Compound & Space group & Theory & m$_e$* [m₀] \\
\hline
ZrVSi2O7 & C2 & PBEsol & 1.74 \\